DFT results

Within r2SCAN + spin-orbit coupling + Boltzmann transport with a constant mean free path, CaIrIn4 [Pmma] (r2SCAN structure, axes b < c < a) (remark: not checked against measurements) is found to have a transverse orbital magnetoresistance ratio averaged over three axes for field times mean free path of 100 T nm of 1.8 %, a transverse orbital magnetoresistance ratio averaged over three axes for field times mean free path of 1000 T nm of 51 %, a longitudinal orbital MR ratio [ρ(B) − ρ(0)]/ρ(0) at Bℓ = 100 T nm, three-axis mean of 0.38 % and a longitudinal orbital MR ratio [ρ(B) − ρ(0)]/ρ(0) at Bℓ = 1000 T nm, three-axis mean of 8.3 %. Within r2SCAN on HSE06 geometries, an O atom occupying a P lattice site in 3C-GaP (charge 0, spin 1/2, about C3v symmetry, nucleus: P with 4 Ga at 2.35 to 2.36 Å, 2.36 Å from the atom with the most spin, mean of 3 alike) is found to have a Voronoi atomic spin population ρ of 0.053 electrons.